PBEsol ΔSCF on r2SCAN+rVV10 geometries run on bare Ru(0001) surface, Cl atom (in Cl3OW; bonded to W, and to Ru of the surface) of reacted WOCl4 (split into Cl3OW (on Ru) and Cl (on Ru)), 0.99 nm⁻² coverage (remark: its lab check passed, but had no case like this; other products may be lower) finished: core-level Cl 2p3/2 binding energy (from the Fermi level, calibrated to one measured line) = 199.17 eV
r2SCAN+rVV10 run on α-cristobalite SiO2(101) with 4.9 single silanols per nm², reaction O-H* + AlMe2(OiPr) → O-AlMe(OiPr)* + CH4 (first ligand exchange), 1.63 nm² cell finished: H-C distance at the transition state (a bond that the reaction forms) = 1.57 Å, Al-O distance at the transition state (a bond that the reaction forms) = 1.89 Å, O-H distance at the transition state (a bond that the reaction breaks) = 1.12 Å, Al-C distance at the transition state (a bond that the reaction breaks) = 2.08 Å, lower bound on the transition state's imaginary frequency = 810 cm-1
RPBE//rev-vdW-DF2 run on Al(CH3)3 adsorbed on the Mo(110) surface precovered with 7.1 × 10^14 F atoms/cm², lateral cell area: 1.12 nm² (remark: the same calculation in rev-vdW-DF2 missed its lab check on clean surfaces; the layer rearranges into a higher form than its reference, and a lower one may exist) finished: adsorption energy (negative if bound) = 0.22 eV
DFT (r2SCAN) run on oxygen interstitial in a-InGaZnO4, charge -2, as an oxide ion, with O bonded to Ga at 1.88 Å, Ga at 1.88 Å, In at 2.07 Å (remark: a learned potential made the glass) finished: highest harmonic wavenumber of the defect's atoms, with the host held = 657 cm-1, Bader charge of that O = -1.31 e